Calculated properties

With PBEsol, we obtain for Si: the Si(001) surface with 1 Hf, 1 N and 1 H added, and 1 Si removed, structure aa85fb an energy from the start of 0.30 eV.